Simulation summary

1. GeTeF6 (R-3, #148), at 15 GPa: hybrid DFT (HSE06) calculated smallest direct gap 3.271 eV, hole mass (harmonic mean over directions) 0.598 m_e